First-principles data

Calculations on Co diffusing along the (202̄1)[12̄10] STGB of hcp Ru with GGA-PBEsol (remark: the same calculation in r2SCAN missed its lab check) yield an energy of the substitutional Co above the most stable state of Co there of 0.00 eV and an energy of the pair of substitutional Co and a vacancy on Ru sites above the most stable state of Co there of 1.98 eV.